crystal  space group  functional  formation energy [eV/atom]
Pr6Fe13Hg  I4/mcm, #140  r²SCAN  0.0
Li2HgInF8  I-4m2, #119  r²SCAN  -2.4
SrZrSb2  R3m  r2SCAN+rVV10  -1.0
Ba2Ca2Sb2F  I4/mmm  r2SCAN+rVV10  -1.9
ScPd5Se  P4/mmm, #123  r²SCAN  -0.6
Cs2RbSmF6  P2_1/c, #14  r²SCAN  -3.5
Ac6SbO12  R-3  r²SCAN  -3.2
Cs2PbFeCl6  Immm  r2SCAN+U+rVV10  -1.7